Q: What does r²SCAN give for W₃As₄ (tungsten arsenide) (I4/mmm)?
A: The formation energy is 0.22 eV per atom.

Task: estimate the r²SCAN+D3(BJ) result for ZrV₃S₅Te₃ (P3m1).
Answer: density 5.136 g/cm³, mean distance to the nearest neighbour 2.506 Å, lattice constant a 3.381 Å, lattice constant c 25.71 Å and mean distance from the V site to its 6 nearest neighbours 2.493 Å

Task: estimate the r²SCAN+D3(BJ) result for Ti₃Se₄Te₂ (P6̄m2) (using the Mo₃Se₄Te₂ cell parameters).
Answer: mean distance to the nearest neighbour 2.603 Å and mean distance from the Ti site to its 6 nearest neighbours 2.605 Å

Task: estimate the PBEsol result for NbMn₂Ga intermetallic (Fm3̄m) (using the MoMn₂Ga cell parameters).
Answer: density of states within about 0.2 eV of the Fermi level 0.731 states/eV per atom, mean Fermi velocity 2.358 10⁵ m/s, spin polarisation near the Fermi level -90.25 %, shear modulus (Hill average) 114.2 GPa, Young's modulus (Hill average) 299.2 GPa and elastic constant C11 368.4 GPa